Simulation summary

CaVB₄ in No. 191 by r2SCAN meta-GGA => plasma frequency 3.78 eV, vF,rms 3.69 ×10⁵ m/s, product of electrical resistivity ρ and carrier mean free path λ 13.8 ×10⁻¹⁶ Ω m², smallest principal plasma frequency 2.53 eV, maximum Drude plasma frequency 4.27 eV, resistivity × MFP along the best axis 11.3 ×10⁻¹⁶ Ω m²
Ti₆FeCo₅ in No. 65 by r2SCAN meta-GGA => plasma frequency 4.00 eV, vF,rms 3.78 ×10⁵ m/s, product of electrical resistivity ρ and carrier mean free path λ 12.6 ×10⁻¹⁶ Ω m², smallest principal plasma frequency 3.99 eV, maximum Drude plasma frequency 4.01 eV, resistivity × MFP along the best axis 12.5 ×10⁻¹⁶ Ω m²
AuSi in C2/m by r2SCAN meta-GGA => plasma frequency 4.58 eV, vF,rms 9.69 ×10⁵ m/s, product of electrical resistivity ρ and carrier mean free path λ 25.2 ×10⁻¹⁶ Ω m², smallest principal plasma frequency 3.18 eV, maximum Drude plasma frequency 5.81 eV, resistivity × MFP along the best axis 16.1 ×10⁻¹⁶ Ω m²
Y₂Pt₄AuGa₃ in No. 115 by r2SCAN meta-GGA => plasma frequency 4.17 eV, vF,rms 5.53 ×10⁵ m/s, product of electrical resistivity ρ and carrier mean free path λ 16.6 ×10⁻¹⁶ Ω m², smallest principal plasma frequency 3.80 eV, maximum Drude plasma frequency 4.34 eV, resistivity × MFP along the best axis 15.0 ×10⁻¹⁶ Ω m²
V₂PtN in No. 63 by r2SCAN meta-GGA => plasma frequency 3.09 eV, vF,rms 2.56 ×10⁵ m/s, product of electrical resistivity ρ and carrier mean free path λ 14.5 ×10⁻¹⁶ Ω m², smallest principal plasma frequency 1.79 eV, maximum Drude plasma frequency 3.64 eV, resistivity × MFP along the best axis 11.0 ×10⁻¹⁶ Ω m²
HfZr2CoCu2Al3 in Amm2 by r2SCAN meta-GGA => plasma frequency 2.70 eV, vF,rms 2.57 ×10⁵ m/s, product of electrical resistivity ρ and carrier mean free path λ 18.9 ×10⁻¹⁶ Ω m², smallest principal plasma frequency 2.34 eV, maximum Drude plasma frequency 3.28 eV, resistivity × MFP along the best axis 14.2 ×10⁻¹⁶ Ω m²
Hf4GaGe in I422 by r2SCAN meta-GGA => plasma frequency 3.50 eV, vF,rms 3.93 ×10⁵ m/s, product of electrical resistivity ρ and carrier mean free path λ 16.9 ×10⁻¹⁶ Ω m², smallest principal plasma frequency 3.04 eV, maximum Drude plasma frequency 4.27 eV, resistivity × MFP along the best axis 11.2 ×10⁻¹⁶ Ω m²
Zr₃RhPd₂Zn₃ in No. 189 by r2SCAN meta-GGA => plasma frequency 2.98 eV, vF,rms 3.00 ×10⁵ m/s, product of electrical resistivity ρ and carrier mean free path λ 17.9 ×10⁻¹⁶ Ω m², smallest principal plasma frequency 2.79 eV, maximum Drude plasma frequency 3.33 eV, resistivity × MFP along the best axis 14.4 ×10⁻¹⁶ Ω m²
La2ScAl2 in P4/mbm by r2SCAN meta-GGA => plasma frequency 2.52 eV, vF,rms 2.51 ×10⁵ m/s, product of electrical resistivity ρ and carrier mean free path λ 21.0 ×10⁻¹⁶ Ω m², smallest principal plasma frequency 2.39 eV, maximum Drude plasma frequency 2.76 eV, resistivity × MFP along the best axis 17.7 ×10⁻¹⁶ Ω m²
Sr₃IrCu in No. 59 by r2SCAN meta-GGA => plasma frequency 2.40 eV, vF,rms 5.03 ×10⁵ m/s, product of electrical resistivity ρ and carrier mean free path λ 45.0 ×10⁻¹⁶ Ω m², smallest principal plasma frequency 1.94 eV, maximum Drude plasma frequency 3.02 eV, resistivity × MFP along the best axis 30.3 ×10⁻¹⁶ Ω m²
Ni₂PtSn₆ in No. 162 by r2SCAN meta-GGA => plasma frequency 5.13 eV, vF,rms 6.73 ×10⁵ m/s, product of electrical resistivity ρ and carrier mean free path λ 13.3 ×10⁻¹⁶ Ω m², smallest principal plasma frequency 4.36 eV, maximum Drude plasma frequency 5.48 eV, resistivity × MFP along the best axis 12.2 ×10⁻¹⁶ Ω m²
WCoB in No. 62 by r2SCAN meta-GGA => plasma frequency 1.87 eV, vF,rms 2.70 ×10⁵ m/s, product of electrical resistivity ρ and carrier mean free path λ 40.1 ×10⁻¹⁶ Ω m², smallest principal plasma frequency 1.56 eV, maximum Drude plasma frequency 2.28 eV, resistivity × MFP along the best axis 28.3 ×10⁻¹⁶ Ω m²
Ca₃Cu₉Al₂ in No. 71 by r2SCAN meta-GGA => plasma frequency 4.79 eV, vF,rms 5.98 ×10⁵ m/s, product of electrical resistivity ρ and carrier mean free path λ 13.9 ×10⁻¹⁶ Ω m², smallest principal plasma frequency 2.76 eV, maximum Drude plasma frequency 5.80 eV, resistivity × MFP along the best axis 9.70 ×10⁻¹⁶ Ω m²
BaNdCo₂O₅ in No. 123 by r2SCAN+U => plasma frequency 2.51 eV, vF,rms 5.56 ×10⁵ m/s, product of electrical resistivity ρ and carrier mean free path λ 44.6 ×10⁻¹⁶ Ω m², smallest principal plasma frequency 0.14 eV, maximum Drude plasma frequency 3.07 eV, resistivity × MFP along the best axis 29.8 ×10⁻¹⁶ Ω m²
CrRuRhGa in No. 216 by r2SCAN meta-GGA => plasma frequency 0.28 eV, vF,rms 1.73 ×10⁵ m/s
Rb₄KF₆ in No. 167 by r2SCAN meta-GGA => plasma frequency 0.43 eV, vF,rms 0.33 ×10⁵ m/s, product of electrical resistivity ρ and carrier mean free path λ 96.1 ×10⁻¹⁶ Ω m², smallest principal plasma frequency 0.36 eV, maximum Drude plasma frequency 0.54 eV, resistivity × MFP along the best axis 62.4 ×10⁻¹⁶ Ω m²
Tm₃Cu₄Ge₄ in No. 71 by r2SCAN meta-GGA => plasma frequency 3.25 eV, vF,rms 6.22 ×10⁵ m/s, product of electrical resistivity ρ and carrier mean free path λ 30.5 ×10⁻¹⁶ Ω m², smallest principal plasma frequency 2.58 eV, maximum Drude plasma frequency 4.00 eV, resistivity × MFP along the best axis 22.0 ×10⁻¹⁶ Ω m²
SrW6S8 in R-3 by r2SCAN meta-GGA => plasma frequency 1.32 eV, vF,rms 1.49 ×10⁵ m/s, product of electrical resistivity ρ and carrier mean free path λ 48.0 ×10⁻¹⁶ Ω m², smallest principal plasma frequency 1.29 eV, maximum Drude plasma frequency 1.38 eV, resistivity × MFP along the best axis 43.9 ×10⁻¹⁶ Ω m²
SnVF₂ in No. 12 by r2SCAN+U+rVV10 => plasma frequency 5.43 eV, vF,rms 11.1 ×10⁵ m/s, product of electrical resistivity ρ and carrier mean free path λ 20.6 ×10⁻¹⁶ Ω m², smallest principal plasma frequency 0.37 eV, maximum Drude plasma frequency 7.18 eV, resistivity × MFP along the best axis 12.1 ×10⁻¹⁶ Ω m²
LaScNi₄Ga₂ in No. 187 by r2SCAN meta-GGA => plasma frequency 4.18 eV, vF,rms 4.58 ×10⁵ m/s, product of electrical resistivity ρ and carrier mean free path λ 13.8 ×10⁻¹⁶ Ω m², smallest principal plasma frequency 2.77 eV, maximum Drude plasma frequency 4.73 eV, resistivity × MFP along the best axis 11.0 ×10⁻¹⁶ Ω m²
Co₂Ni₃Ir in No. 65 by r2SCAN meta-GGA => plasma frequency 5.10 eV, vF,rms 4.42 ×10⁵ m/s, product of electrical resistivity ρ and carrier mean free path λ 10.2 ×10⁻¹⁶ Ω m², smallest principal plasma frequency 4.89 eV, maximum Drude plasma frequency 5.44 eV, resistivity × MFP along the best axis 9.41 ×10⁻¹⁶ Ω m²
La₆SnP₂Se₃ in No. 12 by r2SCAN+rVV10 => plasma frequency 3.20 eV, vF,rms 5.78 ×10⁵ m/s, product of electrical resistivity ρ and carrier mean free path λ 28.7 ×10⁻¹⁶ Ω m², smallest principal plasma frequency 3.00 eV, maximum Drude plasma frequency 3.31 eV, resistivity × MFP along the best axis 26.4 ×10⁻¹⁶ Ω m²
Y2Pd3Au3 in R32 by r2SCAN meta-GGA => plasma frequency 4.27 eV, vF,rms 5.20 ×10⁵ m/s, product of electrical resistivity ρ and carrier mean free path λ 15.1 ×10⁻¹⁶ Ω m², smallest principal plasma frequency 4.20 eV, maximum Drude plasma frequency 4.31 eV, resistivity × MFP along the best axis 14.7 ×10⁻¹⁶ Ω m²
Y₃RhSi₂ in No. 62 by r2SCAN meta-GGA => plasma frequency 1.88 eV, vF,rms 2.55 ×10⁵ m/s, product of electrical resistivity ρ and carrier mean free path λ 37.6 ×10⁻¹⁶ Ω m², smallest principal plasma frequency 1.05 eV, maximum Drude plasma frequency 2.88 eV, resistivity × MFP along the best axis 16.8 ×10⁻¹⁶ Ω m²